Sn2SiGeO8 (Immm); GGA-PBEsol; bulk modulus 225 GPa